DFT results

Hg replacing Au (Hg_{Au}) (next to 2 In, 4 Mg and 3 Y) in Mg2Y3Au3In (space group Cm) (1 in 9) was studied in HSEsol, where its density of states within about 0.4 eV of the Fermi level equals 0.508 states/eV per atom.